With SevenNet-l3i5 (machine-learned potential), we obtain for TaCo2Al intermetallic (space group P4/mmm, #123) (remark: doubtful: it relaxed to a cell whose proportions differ from the given one's by over 8%) a volume of 13.0 Å³ per atom. Calculations on Zn2HfSnO6 (space group R3) with DFT (PBE) yield a volume of 11.9 Å³ per atom. Calculations on GaAl6P7 (space group R3m) (+2% uniaxial strain along [1-100]) with revPBE yield a volume of 21.5 Å³ per atom. Calculations on SrHfCu2Sb4 (strontium hafnium copper antimonide) (space group P4mm, #99) (external pressure of 6 GPa) with PET-MAD-S 1.6 (machine-learned potential) yield a volume of 21.3 Å³ per atom.